Computed values

aqueous-phase [Co(C6H6NO6)(H2O)2]−, distorted octahedral, quartet, ligand bound by 1 amine N and 3 carboxyl O; ligand, in any protonation state: nitrilotriacetate
functional: B3LYP-D4/C-PCM with no outer waters
shortest distance from Co to a coordinated carboxyl O atom: 2.059 Å
largest distance from Co to a coordinated carboxyl O atom: 2.085 Å
Co–N coordination bond length for the ligand's amine group: 2.204 Å
r_min(Co–O_water): 2.126 Å
maximum Co–O distance to coordinated water: 2.294 Å